DFT results

## monoclinic Sn3(P2O7)2 (P2_1/c)
r2SCAN meta-GGA results
mean atomic volume: 14.5 Å3/atom

## hexagonal Y2MnAl3 (P6_3/mmc)
r2SCAN meta-GGA results
Y magnetic moment: -0.04 μB
Mn magnetic moment: 3.79 μB
Al magnetic moment: -0.05 μB

## V2Ir3Pt (Cmmm)
r2SCAN meta-GGA results
d ln μ/d ln V of the magnetic moment μ: 3.18
bulk modulus (K): 304 GPa

## orthorhombic Ba3PdAu (Amm2)
r2SCAN meta-GGA results
C_abs/V of a small sphere in water (400–700 nm): 34 μm²/μm³
C_abs/V of a small sphere in water (700–1350 nm): 10 μm²/μm³

## monoclinic Ce4FeO10 (P2/c)
r²SCAN+U results
mean atomic volume: 12.7 Å3/atom

## monoclinic KGaNpO5 (C2/c)
r²SCAN shifted to the HSE06 gap results
index of refraction along a at a wavelength of 589 nm: 2.00
n (E ∥ b, λ = 589 nm): 2.01
refractive index along c* at a wavelength of 589 nm: 2.04

## monoclinic InGaBi (P2_1/m)
r²SCAN+rVV10 results
imaginary part of the interband dielectric function at 0.5 eV: 122
imaginary part of the interband dielectric function at 0.75 eV: 65
imaginary part of the interband dielectric function at 1 eV: 60
imaginary part of the interband dielectric function at 1.25 eV: 65
imaginary part of the interband dielectric function at 1.5 eV: 46
imaginary part of the interband dielectric function at 2 eV: 32

## monoclinic EuGa2Br8 (C2/m)
r²SCAN+rVV10 results
electron effective mass m*: 0.45 m_0